Task: estimate the DFT (r2SCAN) result for C trapped at a vacancy of Ta in TaN in P-6m2 (C next to 1 N, host N displaced off the lattice sites).
Answer: shortest C-N interatomic distance 1.35 angstrom, distance from C to the nearest ideal N lattice site (vacant) 0.11 angstrom and off-centre distance of C from the nearest Ta vacancy site 2.3 angstrom

Task: estimate the DFT (r2SCAN) result for diffusion of interstitial carbon in ZrN in Fm-3m (in its stable configuration C displaces N and occupies its site, at the highest-energy transition state for 3D diffusion, C coordinated by 4 N and 4 Zr).
Answer: shortest C-N interatomic distance 1.87 angstrom, shortest C-Zr interatomic distance 2.02 angstrom, d(C–nearest ideal N site) 1.68 angstrom and C jump distance 0.64 angstrom